Calculated properties

Compound, Symmetry, Case, Method, Remark, Result
"silanol-terminated SiO2(101) in the α-cristobalite structure, αOH = 4.9 OH/nm² (single silanols only)", -, "reaction O-Mn(EtCp)* + H2 → O-MnH* + EtCpH (co-reactant's ligand exchange; following O-H* + Mn(EtCp)2 → O-Mn(EtCp)* + EtCpH; the grafted Mn is bonded to one O and one OH of the surface), 1.63 nm² slab cell", r2SCAN+rVV10, -, "ZPE correction to the activation barrier, relative to the adsorbed state -0.02 eV; ΔZPE of the transition state relative to the separated reactants 0.05 eV; ZPE correction to the adsorption energy of the unreacted adsorbed state 0.07 eV; change in the reaction energy on including ZPE, for separated reactants going to separated products 0.15 eV"
amorphous In-Zn oxide (In:Zn = 1:1), -, "O atom (bonded to 4 In; 2.93 Å from the defect) at interstitial H (charge -1; as a hydroxyl; nearest metals In at 2.6 Å, Zn at 2.6 Å, In at 2.6 Å, In at 2.9 Å and Zn at 2.9 Å)", DFT (r2SCAN), "not checked against measurements; a learned potential made the glass; metals trap two of the electrons, and in HSE06 such forms are almost never as stable as charge +1; includes a lasting rearrangement of the glass; without the cell's charged background, about 0.2 eV higher per unit of positive charge; with the core hole its sign may differ", O 1s XPS binding energy shift (initial-state approximation) referenced to the mean of all O sites in the defect-free film 0.20 eV; initial-state chemical shift of the O 1s XPS binding energy from the same atom's defect-free value 0.23 eV
bare (110)-oriented copper surface, -, "N atom (in NH2; bonded to 2 H, and to 2 Cu of the surface) of the adsorbed product of the step NH3 → NH2* + H* (NH3 dissociates at a bond to H), at a coverage of 0.93/nm²", PBEsol ΔSCF on r2SCAN+rVV10 geometries, the product may have lower forms, "N 1s binding energy (referenced to the Fermi level, calibrated to one measured line) 397.69 eV"
antipolar orthorhombic (Pbca) Hf0.25Zr0.75O2 with Sr on 6.25% of the cation sites and compensating vacancies on 3.12% of the O sites, -, "stress-free, one quasi-random Zr23Hf7Sr2O62 cell", HSE06 on r2SCAN+rVV10 geometries, not checked against measurements, "top of the occupied states relative to that of the polar Pca2_1 phase, anion-aligned -0.11 eV; CBO with respect to the polar Pca21 phase, aligned at the anions 0.15 eV"
hexagonal Ru, "P6_3/mmc, no. 194", "interstitial-interstitial B–C complex, 96 atoms in the defect-free supercell", PBEsol on rescaled r2SCAN geometries, not checked against measurements; may not be converged with the cell's size, binding energy of the lowest-energy configuration found (positive = attractive) 0.038 eV
TiSi, Pnma, "S migration by the interstitial mechanism, in the fastest direction, along [010], under 1 bar each of H2S and H2, as if the solution stayed dilute and no compound formed", RPBE + harmonic transition-state theory on rescaled r2SCAN geometries and vibrations, not checked against measurements, common logarithm of the permeability coefficient in atoms per metre per second at 100 °C -42.8; common logarithm of the permeability coefficient in atoms per metre per second at 400 °C -15.1; common logarithm of the permeability coefficient in atoms per metre per second at 800 °C -2.1
aqueous cleavage of the Si-B bond of SiH2(OH)-BH3⁻ (a cluster model of boron-doped silicon) by acid hydrolysis with H3O⁺, -, "3 more waters included explicitly, 1 mol dm⁻³ etchant, proceeds directly with no adduct", DLPNO-CCSD(T)/CBS//B3LYP-D4 plus ωB97M-V/SMD solvation, "this method missed its lab check; probably too high, as the hydronium must stay beside the bond", "activation free energy at 25 °C (largest rise from the reactants or any earlier minimum) 67.4 kJ mol⁻¹; log₁₀(k_TST/s⁻¹) per bond (25 °C, [etchant] = 1 M) 1.0"
acid-mediated (H3O⁺) hydrolytic rupture of the Ge–O bond in the oxidized-SiGe model compound GeF3-OSiH3 in water, -, "3 additional explicit water molecules, 1 M etchant, associative mechanism", LC-ωPBE-D3(BJ)/SMD//B3LYP-D4, this method missed its lab check, "free energy of TS5 (Ge-O bond breaking) at 25 °C with respect to the separated reactants 48.9 kJ mol⁻¹; G_rel of the product complex (25 °C, reference: infinitely separated reactants) 2.6 kJ mol⁻¹"
SiH3CH3* dissociation into SiH2CH3* and H* on Si-terminated NbSi2(10-12) with 5.2 preadsorbed I atoms per nm², -, simulation cell of 1.53 nm² in the surface plane, optB88-vdW//rev-vdW-DF2, "the same calculation in rev-vdW-DF2 missed its lab check on clean surfaces' barriers; the surface itself rearranges; the layer rearranges into a higher form than its reference, and a lower one may exist; it binds differently on the clean surface", "transition-state destabilization relative to the clean surface, both energies referenced to the gas (positive = less stable) 0.35 eV"
bare (111)-oriented platinum surface, -, "surface Pt atom (bonded to 9 Pt, and to O of the adsorbate; 0.1 Å above the adsorbate-free surface's top heavy atom; one of 3 alike) beside reacted H2O2 (split into 2 × OH (on Pt)), at a coverage of 0.94/nm²", RPBE ΔSCF on r2SCAN+rVV10 geometries, other products may be lower, "Pt 4f7/2 binding energy (referenced to the Fermi level, calibrated to one measured line) 71.17 eV; Pt 4f7/2 chemical shift referenced to the substrate's own Pt 4f7/2 line 0.11 eV"
amorphous InGaZnO4 with 6.9 OH per nm², -, "band of the antisymmetric Si-C stretch of CH3 bonded to Si (mixed with the rock of CH3 bonded to Si; skeletal bend at Si bonded to two C and two O; one mode per cell) at the reacting site after the step O-H* + O-SiMe2(NMe2)* → (O)2SiMe2* + HNMe2 (earlier: SiMe2(NMe2)2 binds at O-H and loses NMe2 as HNMe2), 1.2 nm² cell", DFT (PBEsol), "one small patch, and a learned potential made the glass; the product may have lower forms", average interatomic distance in the bonds that stretch 1.872 Å
reaction Ru(EtCp)2* → Ru(EtCp)* + (EtCp)* on Al/Ru-terminated RuAl(110), -, -, rev-vdW-DF2, the saddle is mainly another motion than the bond's breaking, "Ru-C bond length in the transition state (breaking bond) 2.25 Å; abs(ν_imag) at the TS, rigid slab 43 1/cm; q_ads(TS), net Bader charge -0.23 e; zero-point energy correction to the forward activation energy -0.12 eV"
zinc-blende GaAs, F-43m, "Cu on Ga's site next to O on As's site, charge -1, atom: O with 3 Ga at 2.01 Å, part of the defect", r2SCAN ΔSCF, such values missed their lab check; one k-point can split like atoms by about 0.3 eV, ΔEB(O 1s) relative to O_As (q = +1) -0.42 eV; initial-state O 1s binding-energy shift with respect to the O_As defect with charge +1 -0.48 eV; final-state contribution to the O 1s core-level shift relative to O on the As site in charge state +1 0.06 eV
beta-Si3N4, P63/m, "Tc on Si's site, charge +2, spin 1/2, about Cs symmetry, nucleus: Si with 4 N at 1.70 to 1.81 Å, 3.09 Å from the atom with the most spin, mean of 2 alike", PBEsol on HSE06 geometries, the isotropic part lacks core polarization, Si-29 contact hyperfine constant -22.4 MHz; anisotropic ²⁹Si hyperfine constant b (A∥ = a + 2b) -1.81 MHz
a-In–Ga–Zn–O with cation ratio In:Ga:Zn = 5:1:6, -, "In atom (bonded to 6 O at 2.13 to 2.24 Å), non-defective cell, melt-quench realization 6", r2SCAN with semicore states, "such values missed their lab check, which had only other elements; a learned potential made the glass", indium-115 quadrupolar coupling C_Q 142 MHz
bare α-Al2O3(1-102), -, "ordered monolayer of the phosphonic acid C12H27O3P (R-PO(OH)2 → RPO3H* + H*, R = dodecyl, H* on a surface anion), 2.74 molecules per nm², 2 per cell", rev-vdW-DF2, "protons moved, so the layer isn't quite the equation's product", number of gauche defects in the tails 0 per cell; average number of molecule–surface bonds 2 per molecule; mean bonding distance between oxygen in the molecule and aluminum in the surface 1.83 Å